Computed values

compound; symmetry; system; method; result
Zr4N4SO; Cm; at the lattice parameters of Ti4N4SO; PBE; "mean NN distance 2.043 angstrom; Zr-site bond distance averaged over the first neighbor shell 2.024 angstrom"
HfZr2TaSe8 (hafnium zirconium tantalum selenide); C2/m; shear strain of +2.4% between the [001] and [010] directions; r2SCAN+D3(BJ); "mean NN distance 2.642 angstrom; shortest center-to-vertex distance in the Zr coordination polyhedron 2.663 angstrom; first-shell Zr bond distance (max.) 2.680 angstrom"
Lu-Rh-Co compound LuRhCo; Imma; +3% biaxial (001) strain at constant perpendicular cell length; PBEsol; "mean NN distance 2.669 angstrom; shortest center-to-vertex distance in the Rh coordination polyhedron 2.570 angstrom; first-shell Rh bond distance (max.) 3.040 angstrom"
Se3Cl2; P2_1/c; [100] axis strained by +2.4%, remaining dimensions unchanged; r2SCAN+D3(BJ); "mean NN distance 2.302 angstrom; shortest center-to-vertex distance in the Se coordination polyhedron 2.219 angstrom; first-shell Se bond distance (max.) 2.521 angstrom"
CaCd2As2; P-3m1; on the lattice of CaCd2P2; PBEsol; "mean NN distance 2.691 angstrom; average As-site bond length (7 nearest neighbors) 2.779 angstrom"
Mg2HgSn2S5 (magnesium mercury tin sulfide); I4/mmm; at the lattice parameters of Mg2PbSn2S5; PBE; "mean NN distance 2.642 angstrom; average Hg-site bond length (6 nearest neighbors) 2.978 angstrom"
Mo4SSeTe6; -; sheet, +3% biaxial strain in its plane; PBEsol; "mean NN distance 2.624 angstrom; height difference Δz between the highest and lowest atoms 10.13 angstrom; shortest center-to-vertex distance in the Te coordination polyhedron 2.673 angstrom; first-shell Te bond distance (max.) 2.856 angstrom"
AuAlSe2 (gold aluminum selenide); -; 2D form, biaxially strained in plane by +3%; PBE; "mean NN distance 2.459 angstrom; height difference Δz between the highest and lowest atoms 3.142 angstrom; shortest center-to-vertex distance in the Au coordination polyhedron 2.562 angstrom; first-shell Au bond distance (max.) 2.703 angstrom"
GeInSb3Te7; P3m1; on the lattice of GeBiSb3Te7; rev-vdW-DF2; "mean NN distance 3.019 angstrom; average In-site bond length (6 nearest neighbors) 3.046 angstrom"
GaTe (gallium telluride); -; 2D form, biaxially strained in plane by +1.2%; PBEsol; "mean NN distance 2.552 angstrom; height difference Δz between the highest and lowest atoms 4.928 angstrom; shortest center-to-vertex distance in the Ga coordination polyhedron 2.428 angstrom; first-shell Ga bond distance (max.) 2.677 angstrom"
TiVS4 (titanium vanadium sulfide); P-3m1; -2.4% biaxial (0001) strain at constant perpendicular cell length; PBE+D3(BJ); "mean NN distance 2.355 angstrom; shortest center-to-vertex distance in the Ti coordination polyhedron 2.372 angstrom; first-shell Ti bond distance (max.) 2.372 angstrom"
WMo3Te8 (tungsten molybdenum telluride); Pm; [010] axis strained by +1%, remaining dimensions unchanged; PBE+D3(BJ); "mean NN distance 2.737 angstrom; shortest center-to-vertex distance in the Mo coordination polyhedron 2.700 angstrom; first-shell Mo bond distance (max.) 2.884 angstrom"
Sn3Sb5 (tin antimonide); Cm; at the lattice parameters of Bi3Sb5; PBE; "mean NN distance 2.952 angstrom; average Sn-site bond length (6 nearest neighbors) 3.252 angstrom"
Ge3SiO8; Cmmm; +3% biaxial (001) strain at constant perpendicular cell length; PBEsol; "mean NN distance 1.850 angstrom; shortest center-to-vertex distance in the Ge coordination polyhedron 1.884 angstrom; first-shell Ge bond distance (max.) 1.999 angstrom"
GaBN2; P3m1; +1.6% biaxial (0001) strain at constant perpendicular cell length; r²SCAN; "mean NN distance 1.679 angstrom; shortest center-to-vertex distance in the B coordination polyhedron 1.505 angstrom; first-shell B bond distance (max.) 1.535 angstrom"
BaSrZr2O6 (barium strontium zirconium oxide); Pmm2; [100] axis strained by -3%, remaining dimensions unchanged; PBEsol; "mean NN distance 2.180 angstrom; shortest center-to-vertex distance in the Sr coordination polyhedron 2.679 angstrom; first-shell Sr bond distance (max.) 3.180 angstrom"
Ta3W3C5 (tantalum tungsten carbide); Cm; at the lattice parameters of Hf3W3C5; r²SCAN; "mean NN distance 2.144 angstrom; average Ta-site bond length (5 nearest neighbors) 2.228 angstrom"
Pb3Zr2TiO9 (lead zirconium titanium oxide); Cm; [001] axis strained by +2.25%, remaining dimensions unchanged; PBE; "mean NN distance 2.076 angstrom; shortest center-to-vertex distance in the Zr coordination polyhedron 2.016 angstrom; first-shell Zr bond distance (max.) 2.294 angstrom"
GeO2; Pccn; +4.5% biaxial (001) strain at constant perpendicular cell length; r²SCAN; "mean NN distance 1.757 angstrom; shortest center-to-vertex distance in the Ge coordination polyhedron 1.748 angstrom; first-shell Ge bond distance (max.) 1.768 angstrom"
Nb2AsP; Imm2; +2% biaxial (100) strain at constant perpendicular cell length; PBEsol; "mean NN distance 2.571 angstrom; shortest center-to-vertex distance in the As coordination polyhedron 2.620 angstrom; first-shell As bond distance (max.) 2.646 angstrom"
Fe-Rh-Ni compound FeRh2Ni; P-6m2; at the lattice parameters of FeCo2Ni; PBEsol; "mean NN distance 2.449 angstrom; average Rh-site bond length (12 nearest neighbors) 2.464 angstrom"
PbZnTe2; -; sheet, -0.5% biaxial strain in its plane; PBE; "mean NN distance 2.805 angstrom; height difference Δz between the highest and lowest atoms 5.288 angstrom; shortest center-to-vertex distance in the Te coordination polyhedron 2.598 angstrom; first-shell Te bond distance (max.) 3.016 angstrom"
RbTiSSe; Pmm2; at the lattice parameters of KTiSSe; LDA; "mean NN distance 2.496 angstrom; average Rb-site bond length (4 nearest neighbors) 3.069 angstrom"
AlPNAs; P-6m2; at the lattice parameters of AlBNAs; PBE+D3(BJ); "mean NN distance 1.878 angstrom; average P-site bond length (3 nearest neighbors) 1.878 angstrom"